Relaxed structures from a DFT study of Ti on Ga's site at the threading edge (a-type) dislocation in GaN (P63mc)

They can include metastable forms and reference structures, such as a clean host or a free molecule. Learned potentials proposed many of the starting structures, and made any amorphous part.

The defect in the dipole's cell (Ga339N340Ti, charge -1), relaxed in r2SCAN:
680
Lattice="27.1075 0 -0.0001 1.6682 27.6389 -0.0003 0 0 10.3674" pbc="T T T"
Ga 19.428 0.17 0.004
Ga 22.784 0.177 0.002
Ga 16.045 0.337 0.007
Ga 26.198 0.35 0.002
Ga 2.506 0.543 0.002
Ga 12.648 0.544 0.004
Ga 5.904 0.703 0.002
Ga 9.264 0.708 0.003
Ga 17.809 2.947 0.001
Ga 21.12 2.889 0
Ga 24.439 2.937 -0.001
Ga 0.708 3.088 0
Ga 14.453 3.108 0.001
Ga 4.128 3.289 0
Ga 11.047 3.318 0
Ga 7.592 3.472 0.002
Ga 27.402 8.515 -0.001
Ga 3.332 8.722 -0.001
Ga 7.647 17.41 -0.001
Ga 10.728 17.379 0
Ga 12.327 20.115 0
Ga 6.072 20.154 0
Ga 9.204 20.174 0.001
Ga 17.301 22.639 0
Ga 14.058 22.809 0.001
Ga 7.608 22.914 0
Ga 10.835 22.902 0.001
Ga 22.744 25.012 0.012
Ga 19.313 25.175 0.015
Ga 26.259 25.243 0.001
Ga 2.569 25.448 0
Ga 15.9 25.419 0.003
Ga 5.927 25.594 0.001
Ga 9.241 25.643 0.001
Ga 12.551 25.582 0.001
Ga 20.726 22.253 0.064
N 21.299 19.429 1.701
N 21.159 8.388 1.946
N 24.293 8.41 1.946
N 18.035 8.456 1.947
N 27.406 8.526 1.946
N 14.946 8.603 1.946
N 3.337 8.742 1.939
N 11.933 8.818 1.935
N 6.164 9.15 1.893
N 9.119 9.202 1.886
N 19.647 11.208 1.936
N 22.708 11.17 1.935
N 25.762 11.255 1.936
N 16.617 11.356 1.939
N 1.659 11.463 1.937
N 13.627 11.562 1.938
N 4.59 11.778 1.924
N 10.693 11.837 1.922
N 7.635 11.929 1.918
N 21.19 13.949 1.919
N 24.22 13.975 1.922
N 18.187 14.103 1.929
N 27.207 14.187 1.932
N 15.207 14.321 1.937
N 3.063 14.464 1.933
N 12.23 14.538 1.934
N 6.101 14.631 1.932
N 9.182 14.653 1.932
N 22.712 16.666 1.894
N 19.731 16.819 1.913
N 25.67 16.89 1.919
N 16.775 17.08 1.933
N 1.524 17.176 1.934
N 4.561 17.35 1.938
N 13.778 17.27 1.938
N 7.643 17.419 1.94
N 10.729 17.391 1.94
N 24.096 19.553 1.901
N 18.42 19.826 1.931
N 27.011 19.882 1.929
N 15.4 19.998 1.938
N 2.96 20.059 1.94
N 12.321 20.122 1.945
N 6.07 20.156 1.945
N 9.201 20.177 1.946
N 24.963 22.48 1.936
N 28.235 22.69 1.947
N 19.436 0.158 1.975
N 22.789 0.155 1.973
N 16.031 0.332 1.971
N 26.202 0.319 1.965
N 2.506 0.511 1.965
N 12.641 0.521 1.969
N 5.902 0.683 1.971
N 9.258 0.691 1.972
N 17.81 2.933 1.967
N 21.123 2.877 1.964
N 24.441 2.916 1.964
N 0.71 3.059 1.964
N 14.446 3.09 1.966
N 4.128 3.257 1.969
N 11.043 3.29 1.97
N 7.588 3.464 1.983
N 19.514 5.634 1.958
N 22.763 5.619 1.957
N 16.25 5.727 1.96
N 26.036 5.685 1.959
N 2.256 5.84 1.963
N 12.935 5.897 1.964
N 5.674 6.112 1.975
N 9.522 6.172 1.974
N 20.535 22.458 1.988
N 17.285 22.638 1.959
N 4.373 22.833 1.952
N 14.053 22.803 1.956
N 7.607 22.905 1.954
N 10.831 22.894 1.955
N 22.782 24.992 1.99
N 19.266 25.22 1.977
N 26.273 25.216 1.967
N 2.573 25.419 1.96
N 15.881 25.403 1.965
N 5.926 25.572 1.962
N 9.237 25.626 1.963
N 12.543 25.566 1.964
Ga 22.667 18.463 2.52
Ga 19.797 18.663 2.519
Ga 18.913 21.654 2.54
Ga 19.457 2.008 2.595
Ga 22.781 2.007 2.594
Ga 16.093 2.162 2.596
Ga 26.156 2.154 2.594
Ga 2.456 2.344 2.597
Ga 12.706 2.357 2.598
Ga 5.889 2.536 2.6
Ga 9.29 2.546 2.6
Ga 21.133 4.718 2.593
Ga 17.861 4.774 2.593
Ga 24.411 4.757 2.592
Ga 0.626 4.891 2.594
Ga 14.551 4.922 2.593
Ga 4.018 5.087 2.6
Ga 11.168 5.124 2.598
Ga 7.579 5.323 2.637
Ga 19.576 7.474 2.592
Ga 22.732 7.459 2.592
Ga 25.888 7.522 2.593
Ga 16.439 7.565 2.593
Ga 1.903 7.661 2.595
Ga 13.346 7.717 2.594
Ga 4.934 7.872 2.596
Ga 10.346 7.925 2.593
Ga 21.167 10.223 2.588
Ga 24.258 10.244 2.589
Ga 18.09 10.294 2.59
Ga 15.055 10.445 2.59
Ga 27.327 10.362 2.591
Ga 3.23 10.579 2.59
Ga 12.063 10.655 2.588
Ga 6.149 10.944 2.589
Ga 9.146 10.984 2.587
Ga 19.649 13.037 2.581
Ga 22.71 12.995 2.581
Ga 25.767 13.082 2.585
Ga 16.636 13.196 2.585
Ga 1.661 13.301 2.587
Ga 13.653 13.406 2.587
Ga 4.624 13.59 2.59
Ga 10.68 13.645 2.59
Ga 7.648 13.726 2.59
Ga 21.182 15.762 2.565
Ga 24.24 15.787 2.572
Ga 18.185 15.938 2.573
Ga 27.229 16.017 2.583
Ga 15.222 16.168 2.585
Ga 3.089 16.291 2.588
Ga 6.119 16.448 2.591
Ga 12.226 16.364 2.59
Ga 9.182 16.47 2.591
Ga 25.65 18.701 2.584
Ga 16.862 18.932 2.582
Ga 1.484 19.011 2.586
Ga 13.833 19.107 2.587
Ga 4.54 19.178 2.59
Ga 7.642 19.246 2.591
Ga 10.751 19.22 2.591
Ga 26.7 21.694 2.582
Ga 15.637 21.827 2.578
Ga 2.793 21.883 2.585
Ga 6.01 21.986 2.589
Ga 9.219 22.009 2.59
Ga 12.424 21.954 2.588
Ga 20.922 24.175 2.589
Ga 24.589 24.29 2.592
Ga 17.531 24.454 2.582
Ga 28.031 24.509 2.588
Ga 14.179 24.633 2.589
Ga 4.285 24.663 2.589
Ga 7.594 24.74 2.591
Ga 10.879 24.73 2.591
Ga 22.768 26.871 2.595
Ga 19.358 27.035 2.591
Ga 26.197 27.052 2.592
Ga 2.508 27.249 2.593
Ga 15.966 27.231 2.594
Ga 5.903 27.412 2.593
Ga 12.589 27.406 2.594
Ga 9.251 27.47 2.594
Ga 7.657 8.44 2.717
Ga 23.728 21.239 2.677
N 22.703 18.428 4.44
N 19.579 7.474 4.54
N 22.732 7.46 4.539
N 25.883 7.522 4.538
N 16.448 7.56 4.538
N 1.889 7.654 4.534
N 13.368 7.704 4.533
N 4.905 7.85 4.525
N 10.385 7.897 4.521
N 7.663 8.151 4.512
N 21.167 10.213 4.531
N 24.264 10.234 4.531
N 18.085 10.278 4.532
N 27.336 10.346 4.531
N 15.049 10.425 4.532
N 3.243 10.56 4.529
N 12.056 10.634 4.527
N 6.167 10.9 4.507
N 9.135 10.944 4.503
N 19.64 13.016 4.52
N 22.715 12.979 4.519
N 25.784 13.064 4.522
N 16.622 13.171 4.526
N 1.683 13.278 4.527
N 13.637 13.38 4.529
N 4.644 13.565 4.522
N 10.666 13.621 4.521
N 7.651 13.703 4.518
N 21.178 15.736 4.498
N 24.259 15.765 4.502
N 18.169 15.909 4.512
N 27.246 15.996 4.521
N 15.207 16.139 4.528
N 3.105 16.27 4.527
N 12.212 16.343 4.53
N 6.126 16.432 4.528
N 9.178 16.454 4.529
N 19.776 18.623 4.46
N 25.645 18.688 4.507
N 16.854 18.899 4.526
N 1.485 18.994 4.529
N 13.825 19.088 4.534
N 4.542 19.167 4.535
N 7.641 19.238 4.537
N 10.746 19.209 4.537
N 23.534 21.298 4.52
N 18.855 21.61 4.527
N 26.669 21.696 4.542
N 15.63 21.818 4.543
N 2.787 21.886 4.543
N 6.007 21.99 4.545
N 9.217 22.011 4.546
N 12.422 21.953 4.546
N 19.456 2.038 4.561
N 22.787 2.035 4.559
N 16.093 2.194 4.559
N 26.16 2.188 4.556
N 2.458 2.379 4.559
N 12.704 2.389 4.562
N 5.89 2.56 4.569
N 9.287 2.569 4.57
N 21.135 4.735 4.551
N 17.864 4.792 4.552
N 24.412 4.777 4.551
N 0.623 4.916 4.552
N 14.558 4.943 4.553
N 4.016 5.116 4.561
N 11.172 5.149 4.562
N 7.584 5.334 4.595
N 20.962 24.278 4.57
N 24.598 24.313 4.563
N 17.527 24.486 4.558
N 28.031 24.532 4.553
N 4.285 24.683 4.552
N 10.877 24.744 4.553
N 14.176 24.651 4.554
N 7.593 24.756 4.553
N 22.775 26.909 4.572
N 19.361 27.082 4.563
N 26.203 27.089 4.559
N 2.512 27.283 4.556
N 15.962 27.266 4.561
N 5.906 27.439 4.559
N 12.584 27.431 4.561
N 9.25 27.492 4.56
Ga 24.064 19.574 5.131
Ga 19.432 0.182 5.191
Ga 22.785 0.179 5.186
Ga 16.035 0.355 5.193
Ga 26.199 0.352 5.186
Ga 2.506 0.543 5.186
Ga 12.647 0.545 5.188
Ga 5.904 0.703 5.186
Ga 9.264 0.707 5.187
Ga 21.121 2.892 5.185
Ga 24.44 2.938 5.183
Ga 17.809 2.951 5.185
Ga 0.708 3.089 5.184
Ga 14.451 3.112 5.185
Ga 4.128 3.289 5.184
Ga 11.047 3.318 5.184
Ga 7.592 3.471 5.186
Ga 19.515 5.641 5.181
Ga 22.761 5.628 5.181
Ga 16.256 5.733 5.179
Ga 26.031 5.697 5.179
Ga 2.249 5.853 5.176
Ga 12.946 5.905 5.174
Ga 5.677 6.134 5.172
Ga 9.522 6.201 5.17
Ga 18.036 8.447 5.181
Ga 21.158 8.384 5.181
Ga 24.291 8.405 5.181
Ga 27.402 8.515 5.183
Ga 14.953 8.587 5.182
Ga 3.332 8.723 5.183
Ga 11.946 8.795 5.18
Ga 6.201 9.095 5.163
Ga 9.096 9.147 5.158
Ga 19.642 11.196 5.179
Ga 22.709 11.161 5.178
Ga 25.769 11.242 5.18
Ga 16.611 11.338 5.18
Ga 1.671 11.444 5.18
Ga 13.621 11.54 5.179
Ga 4.614 11.75 5.177
Ga 10.678 11.81 5.176
Ga 7.64 11.905 5.175
Ga 21.184 13.936 5.172
Ga 24.228 13.962 5.175
Ga 18.176 14.086 5.176
Ga 27.223 14.168 5.176
Ga 15.196 14.3 5.177
Ga 3.084 14.442 5.179
Ga 12.218 14.517 5.181
Ga 6.112 14.615 5.18
Ga 9.18 14.638 5.18
Ga 22.713 16.65 5.154
Ga 19.721 16.796 5.16
Ga 25.677 16.877 5.171
Ga 16.769 17.061 5.176
Ga 1.536 17.157 5.178
Ga 4.57 17.337 5.182
Ga 13.773 17.253 5.182
Ga 7.646 17.41 5.183
Ga 10.727 17.379 5.184
Ga 18.438 19.805 5.172
Ga 26.996 19.869 5.176
Ga 15.414 19.985 5.185
Ga 2.953 20.051 5.182
Ga 12.328 20.115 5.185
Ga 6.07 20.153 5.184
Ga 9.204 20.174 5.185
Ga 24.898 22.472 5.162
Ga 17.299 22.646 5.189
Ga 28.215 22.698 5.174
Ga 4.368 22.844 5.182
Ga 14.07 22.808 5.184
Ga 7.609 22.914 5.184
Ga 10.84 22.901 5.184
Ga 22.764 25.025 5.204
Ga 26.262 25.248 5.186
Ga 19.271 25.253 5.212
Ga 2.568 25.448 5.184
Ga 15.894 25.422 5.189
Ga 5.927 25.593 5.184
Ga 9.242 25.642 5.185
Ga 12.551 25.58 5.186
Ga 21.298 19.292 5.309
Ga 20.374 22.578 5.281
N 24.118 19.531 7.045
N 26.201 0.318 7.149
N 2.506 0.51 7.149
N 21.123 2.875 7.149
N 24.44 2.915 7.148
N 0.71 3.059 7.148
N 19.514 5.634 7.142
N 22.763 5.619 7.141
N 16.251 5.726 7.144
N 26.036 5.685 7.143
N 2.256 5.84 7.147
N 12.936 5.897 7.148
N 21.159 8.388 7.13
N 24.293 8.409 7.13
N 18.035 8.456 7.131
N 27.405 8.525 7.129
N 14.946 8.603 7.13
N 3.337 8.742 7.123
N 11.933 8.818 7.119
N 6.164 9.15 7.077
N 9.119 9.202 7.07
N 19.647 11.209 7.12
N 22.708 11.171 7.118
N 25.762 11.254 7.12
N 16.618 11.356 7.123
N 1.659 11.462 7.12
N 13.627 11.561 7.121
N 4.59 11.777 7.108
N 10.693 11.837 7.106
N 7.635 11.929 7.102
N 21.19 13.951 7.104
N 24.22 13.974 7.106
N 18.188 14.106 7.114
N 27.209 14.183 7.114
N 15.207 14.32 7.12
N 3.064 14.463 7.117
N 12.23 14.537 7.118
N 6.101 14.631 7.116
N 9.183 14.653 7.116
N 22.715 16.666 7.073
N 19.734 16.828 7.091
N 25.673 16.881 7.102
N 16.775 17.076 7.116
N 1.526 17.175 7.118
N 4.562 17.349 7.122
N 13.778 17.269 7.122
N 7.644 17.419 7.124
N 10.73 17.391 7.124
N 21.32 19.54 7.111
N 18.414 19.815 7.098
N 27.02 19.881 7.115
N 15.398 19.998 7.124
N 2.963 20.059 7.123
N 12.32 20.121 7.129
N 6.072 20.156 7.128
N 9.201 20.177 7.13
N 20.472 22.47 7.104
N 24.964 22.473 7.12
N 17.281 22.635 7.132
N 28.237 22.69 7.129
N 4.374 22.833 7.135
N 14.053 22.802 7.136
N 7.608 22.905 7.138
N 10.831 22.895 7.138
N 2.574 25.419 7.144
N 15.881 25.402 7.149
N 5.926 25.572 7.145
N 9.237 25.626 7.147
N 12.542 25.565 7.147
N 19.436 0.155 7.159
N 22.787 0.152 7.156
N 16.033 0.329 7.155
N 12.642 0.521 7.152
N 5.902 0.683 7.154
N 9.258 0.69 7.156
N 17.81 2.931 7.15
N 14.447 3.089 7.15
N 4.128 3.257 7.152
N 11.043 3.289 7.154
N 7.588 3.464 7.167
N 5.674 6.112 7.159
N 9.522 6.172 7.158
N 22.785 24.982 7.174
N 19.268 25.216 7.169
N 26.273 25.213 7.152
Ga 22.703 18.458 7.734
Ga 19.79 18.671 7.748
Ga 19.456 2.006 7.78
Ga 22.781 2.005 7.778
Ga 16.094 2.159 7.782
Ga 26.156 2.153 7.778
Ga 2.456 2.344 7.781
Ga 12.707 2.357 7.782
Ga 5.889 2.536 7.784
Ga 9.29 2.546 7.784
Ga 21.133 4.717 7.777
Ga 17.861 4.773 7.777
Ga 24.41 4.756 7.776
Ga 0.626 4.89 7.777
Ga 14.552 4.922 7.778
Ga 4.018 5.087 7.783
Ga 11.168 5.124 7.782
Ga 7.579 5.323 7.821
Ga 19.576 7.474 7.776
Ga 22.732 7.458 7.776
Ga 25.887 7.522 7.776
Ga 16.439 7.565 7.777
Ga 1.903 7.66 7.779
Ga 13.346 7.717 7.778
Ga 4.934 7.872 7.78
Ga 10.346 7.925 7.777
Ga 21.167 10.223 7.772
Ga 24.258 10.244 7.773
Ga 18.09 10.294 7.774
Ga 15.055 10.446 7.774
Ga 27.327 10.361 7.775
Ga 3.231 10.579 7.773
Ga 12.063 10.655 7.771
Ga 6.149 10.944 7.773
Ga 9.146 10.984 7.771
Ga 19.65 13.038 7.767
Ga 22.709 12.996 7.765
Ga 25.767 13.081 7.769
Ga 16.637 13.198 7.77
Ga 1.662 13.299 7.77
Ga 13.653 13.405 7.77
Ga 4.625 13.59 7.774
Ga 10.68 13.645 7.774
Ga 7.648 13.725 7.774
Ga 21.182 15.767 7.751
Ga 24.24 15.785 7.762
Ga 18.19 15.942 7.764
Ga 27.232 16.012 7.766
Ga 15.222 16.166 7.769
Ga 3.09 16.29 7.773
Ga 6.12 16.448 7.775
Ga 12.226 16.364 7.774
Ga 9.182 16.47 7.775
Ga 25.66 18.693 7.758
Ga 16.859 18.927 7.766
Ga 1.491 19.01 7.771
Ga 13.831 19.106 7.774
Ga 4.542 19.178 7.774
Ga 7.643 19.246 7.775
Ga 10.751 19.22 7.775
Ga 18.878 21.621 7.783
Ga 26.707 21.693 7.768
Ga 15.632 21.827 7.773
Ga 2.795 21.883 7.768
Ga 6.01 21.986 7.772
Ga 9.219 22.009 7.773
Ga 12.423 21.954 7.772
Ga 20.937 24.16 7.819
Ga 24.592 24.28 7.782
Ga 17.527 24.449 7.777
Ga 28.033 24.509 7.772
Ga 14.178 24.632 7.774
Ga 4.286 24.663 7.773
Ga 7.594 24.74 7.774
Ga 10.879 24.73 7.775
Ga 22.768 26.867 7.783
Ga 19.36 27.03 7.794
Ga 26.197 27.049 7.777
Ga 2.508 27.248 7.777
Ga 15.966 27.23 7.781
Ga 5.903 27.412 7.777
Ga 12.589 27.406 7.778
Ga 9.251 27.47 7.778
Ga 7.657 8.44 7.901
Ga 23.766 21.191 7.857
N 22.712 18.442 9.645
N 19.455 2.033 9.745
N 22.788 2.034 9.743
N 16.096 2.185 9.744
N 26.16 2.187 9.739
N 2.458 2.379 9.743
N 12.705 2.389 9.746
N 21.135 4.733 9.735
N 17.864 4.79 9.736
N 24.411 4.776 9.734
N 0.622 4.915 9.735
N 14.559 4.94 9.737
N 4.016 5.116 9.745
N 11.173 5.149 9.746
N 19.579 7.474 9.723
N 22.732 7.46 9.723
N 25.882 7.522 9.722
N 16.449 7.559 9.722
N 1.888 7.654 9.717
N 13.369 7.703 9.716
N 4.906 7.85 9.708
N 10.386 7.896 9.704
N 7.663 8.151 9.695
N 21.167 10.213 9.714
N 24.263 10.234 9.715
N 18.086 10.279 9.715
N 27.335 10.346 9.715
N 15.051 10.425 9.716
N 3.244 10.559 9.712
N 12.057 10.634 9.711
N 6.168 10.9 9.691
N 9.135 10.944 9.687
N 19.643 13.018 9.704
N 22.713 12.98 9.703
N 25.781 13.065 9.707
N 16.626 13.174 9.71
N 1.685 13.274 9.71
N 13.637 13.379 9.713
N 4.645 13.564 9.706
N 10.666 13.62 9.705
N 7.651 13.703 9.702
N 21.18 15.745 9.68
N 24.248 15.77 9.692
N 18.188 15.919 9.701
N 27.254 15.986 9.704
N 15.208 16.134 9.712
N 3.107 16.268 9.711
N 12.213 16.342 9.714
N 6.127 16.431 9.712
N 9.178 16.454 9.713
N 19.814 18.641 9.68
N 25.677 18.664 9.688
N 16.85 18.882 9.71
N 1.497 18.991 9.713
N 13.823 19.085 9.719
N 4.546 19.166 9.718
N 7.642 19.237 9.72
N 10.745 19.208 9.721
N 23.607 21.226 9.695
N 18.756 21.593 9.715
N 26.686 21.694 9.726
N 15.598 21.822 9.73
N 2.792 21.885 9.727
N 6.008 21.99 9.728
N 9.214 22.011 9.729
N 12.41 21.953 9.729
N 24.598 24.298 9.75
N 17.524 24.483 9.743
N 28.033 24.532 9.737
N 4.285 24.684 9.736
N 10.875 24.745 9.737
N 14.172 24.653 9.739
N 7.593 24.756 9.736
N 26.203 27.085 9.742
N 2.512 27.284 9.74
N 15.962 27.265 9.744
N 5.906 27.439 9.742
N 12.584 27.433 9.744
N 9.249 27.493 9.744
N 5.89 2.561 9.753
N 9.287 2.569 9.754
N 7.583 5.334 9.778
N 20.983 24.226 9.772
N 22.78 26.907 9.756
N 19.366 27.053 9.756
Ga 6.201 9.095 10.347
Ga 9.096 9.147 10.342
Ga 22.698 16.682 10.343
Ga 24.114 19.526 10.346
Ti 21.338 19.708 10.28
Ga 24.909 22.456 10.345
Ga 19.515 5.639 10.365
Ga 22.761 5.627 10.365
Ga 16.257 5.732 10.363
Ga 26.031 5.697 10.363
Ga 2.249 5.853 10.36
Ga 12.947 5.903 10.358
Ga 5.678 6.134 10.356
Ga 9.522 6.201 10.354
Ga 18.037 8.447 10.365
Ga 21.158 8.384 10.364
Ga 24.29 8.405 10.365
Ga 14.954 8.587 10.365
Ga 11.946 8.794 10.364
Ga 19.643 11.198 10.362
Ga 22.708 11.162 10.362
Ga 25.768 11.242 10.364
Ga 16.612 11.34 10.363
Ga 1.671 11.442 10.364
Ga 13.621 11.539 10.363
Ga 4.614 11.75 10.36
Ga 10.679 11.809 10.36
Ga 7.641 11.904 10.358
Ga 21.185 13.945 10.353
Ga 24.224 13.966 10.358
Ga 18.181 14.095 10.357
Ga 27.225 14.162 10.361
Ga 15.196 14.298 10.361
Ga 3.084 14.441 10.363
Ga 12.218 14.516 10.364
Ga 6.113 14.615 10.364
Ga 9.18 14.638 10.364
Ga 19.746 16.835 10.351
Ga 25.683 16.859 10.354
Ga 16.773 17.055 10.359
Ga 1.537 17.155 10.361
Ga 4.571 17.336 10.366
Ga 13.775 17.252 10.365
Ga 18.421 19.814 10.357
Ga 27.01 19.867 10.356
Ga 15.414 19.988 10.362
Ga 2.959 20.051 10.366
Ga 28.223 22.699 10.359
Ga 4.37 22.845 10.365
